With r2SCAN+rVV10, we obtain for a hexagonal AlN(10-10)/orthorhombic AlTaO4(010) stack an ideal work of separation of 3.02 J/m^2, a minimum interfacial distance of 1.83 angstrom and an interface dipole barrier of 0.86 eV.

With r2SCAN+rVV10, we obtain for Au(001)/SnO2(100) (remark: this method failed a lab check: a work of adhesion's change between two substrates) an ideal work of separation of 0.79 J/m^2, a Wad (capped at 2γ_metal) of 0.79 J/m^2 and a contact angle θ of 116 degrees.

With r2SCAN+rVV10, we obtain for a monoclinic HfSe3(101)/hexagonal InN(10-10) stack an ideal work of separation of 1.02 J/m^2, a minimum interfacial distance of 2.08 angstrom and an interface dipole barrier of 1.11 eV.

With r2SCAN+rVV10, we obtain for a cubic TiW(100) [bcc (100)]/hexagonal CdSe(10-10) stack (remark: this method failed a lab check: work of separation) an ideal work of separation of 1.91 J/m^2.